Simulation summary

We ran r2SCAN+U on MnFe₂Sb₂(PO₄)₆ in R-3 and found that its zz component of the Sb electric-field-gradient tensor in its principal axis system is 1.74 ×10²¹ V/m², its quadrupole asymmetry parameter for antimony is 0.00, its unsigned quadrupole coupling constant (QCC) of Sb is 22.8 MHz, its maximum antimony nuclear quadrupole resonance (NQR) frequency is 6.85 MHz, its zz component of the P electric-field-gradient tensor in its principal axis system is -3.31 ×10²¹ V/m² and its quadrupole asymmetry parameter for phosphorus is 0.56.